{"compound": "wurtzite GaN", "space_group": "P63mc", "system": "Sn on Ga's site next to interstitial H, charge +1, spin 1/2, about Cs symmetry", "method": "r²SCAN on HSE06 geometries", "remark": "this charge is never the stable one", "total spin-up minus spin-down population of the Ga atoms [electrons]": 0.05, "total spin-up minus spin-down population of the H atoms [electrons]": 0.06, "total spin-up minus spin-down population of the N atoms [electrons]": 0.51, "total spin-up minus spin-down population of the Sn atoms [electrons]": 0.39}
{"compound": "monoclinic gallium oxide", "system": "Si_Ga-Mg_Ga, charge +1, spin 1/2, on the Ga site with 4 O at a mean 1.84 Å and the Ga site with 6 O at a mean 2.00 Å, about C1 symmetry", "method": "r²SCAN on HSE06 geometries", "total spin-up minus spin-down population of the Ga atoms [electrons]": -0.02, "total spin-up minus spin-down population of the Mg atoms [electrons]": 0.00, "total spin-up minus spin-down population of the O atoms [electrons]": 1.02, "total spin-up minus spin-down population of the Si atoms [electrons]": 0.00}